First-principles data

SrSiF6 (R-3m) was studied in r²SCAN+U, where its shear modulus equals 32 GPa and its elastic modulus equals 83 GPa.
Within r²SCAN, Mn3CoP4 (Pm, monoclinic) is found to have a ρ_calc of 5.97 g/cm³, an energy above the lowest-energy combination of other phases of 25 meV/atom, an atomization energy per atom of 4.04 eV atom⁻¹ and a total DOS at the Fermi energy of 0.23 per eV per atom.
Within r²SCAN, MgZn15Si8O40 (P1, triclinic) is found to have a cell volume per atom of 13.6 Å^3/atom.
The (0 0 1) surface plane of Nd2Co3Al9 (Cmcm, orthorhombic) (without spin polarization) was studied in r²SCAN, where its E_surf equals 1.56 J/m^2.
Within r²SCAN, SrLu2O4 (Cmcm) is found to have a cell volume per atom of 14.2 Å^3/atom.
Within r²SCAN, Zr2Cu2In (P42/mnm, tetragonal) is found to have a ρ_calc of 7.90 g/cm³, an energy above the lowest-energy combination of other phases of -61 meV/atom, an atomization energy per atom of 4.66 eV atom⁻¹ and a total DOS at the Fermi energy of 0.41 per eV per atom.
Ag2CuPO4 (P1, triclinic) was studied in r²SCAN, where its cell volume per atom equals 12.7 Å^3/atom.
The (2 1 0) surface plane of Pb3O4 (Pbam, orthorhombic) was studied in r²SCAN, where its E_surf equals 0.29 J/m^2.
RbLiSnO2 (C2/m, monoclinic) was studied in r²SCAN+rVV10, where its ρ_calc equals 4.42 g/cm³, its energy above the lowest-energy combination of other phases equals 53 meV/atom and its atomization energy per atom equals 4.02 eV atom⁻¹.
Y2Pt3Al5 (Ibam, orthorhombic) was studied in r²SCAN, where its crystal elongation from the Wulff construction equals 1.08, its flatness of the minimum-surface-energy crystal shape equals 1.06, its Wulff area fraction of the main facet family equals 23 %, its average surface energy of the equilibrium crystal shape equals 1.526 J/m^2, its energy of formation of a 5 nm nanocrystal equals -0.860 eV atom⁻¹ and its equilibrium morphology sphericity equals 0.96.
The (1 0 0) surface plane of Ni7Ir3 (C2/m, monoclinic) was studied in r²SCAN, where its E_surf equals 2.40 J/m^2.
As measured, La2O3 (C-form, Ia-3) has an optical gap of 5.6 eV (film, onset of strong absorption, UV absorption edge). cubic La2O3 (Ia-3, cubic) was studied in r²SCAN+rVV10, where its calculated bandgap energy equals 3.78 eV.
Within r²SCAN, Hf7Ti16IrO48 (P1, triclinic) (remark: the magnetic order is undecided) is found to have a magnetization M of 0.01 μB per atom.
Within r²SCANh, YAg4Ga3(SO4)8 (C2/m) is found to have a cell volume per atom of 12.9 Å^3/atom.
Cu2SiTe2Se (Imm2, orthorhombic) was studied in r²SCAN+rVV10, where its shear modulus equals 28 GPa and its elastic modulus equals 73 GPa.
Within HSE06, Cs2CaCl4 (I4/mmm, tetragonal) is found to have a HSE06 differential Raman cross section per unit volume of the most intense peak above 50 cm⁻¹ of 12.9 10⁻⁹ per cm and steradian, a sum of HSE06 scattering efficiencies of all Raman peaks above 50 cm⁻¹ excluding longitudinal optical phonons of 23.8 10⁻⁹ per cm and steradian, a fraction of the total integrated Raman intensity in the strongest peak (HSE06) of 54 % and a highest zone-centre vibrational wavenumber from HSE06, excluding the LO shift of 262 cm-1.
La2Pt7Al12 (P-6, hexagonal) was studied in r²SCAN, where its incompressibility equals 135 GPa.
Within r²SCAN, the (2 1 0) surface plane of ThIr3 (Pm-3m, cubic) is found to have an E_surf of 1.77 J/m^2.
Within r²SCAN+rVV10, Bi3WO7 (C2, monoclinic) is found to have a ρ_calc of 9.53 g/cm³, an energy above the lowest-energy combination of other phases of 119 meV/atom and an atomization energy per atom of 4.88 eV atom⁻¹.
Within r²SCAN, La2ZnBi4 (P-4m2, tetragonal) is found to have a cell volume per atom of 31.0 Å^3/atom.
The (0 1 0) surface plane of AgPtAsS2 (Cmc21, orthorhombic) was studied in r²SCAN, where its Ead (intact CH4, r2SCAN) equals -0.14 eV.
Within r²SCAN+rVV10, SnSeS (P21/c, monoclinic) is found to have a smallest principal effective mass of holes of 0.41 m0, an effective hole mass mh* along the direction of largest mass of 5.58 m0, an abs(Ev↑ − Ev↓) of 0.00 eV and a vertical energy spacing from the valence band edge to the next band below of 0.19 eV.
Within r²SCAN, the (0 0 1) surface plane of Ta2NbPt3 (Pmma, orthorhombic) is found to have a work function of 4.41 eV.
Within r²SCAN, the (1 0 0) surface plane of AgIn2AsTe2 (I-4m2, tetragonal) (remark: on (100), next to In and Te) is found to have an activation barrier Ea for dissociative adsorption of H2(g) calculated with the r2SCAN functional of 0.554 eV, a r²SCAN transition state energy for dissociative chemisorption of H2 of 0.55 eV and a r²SCAN co-adsorption energy of adjacent H2 fragments of 0.26 eV.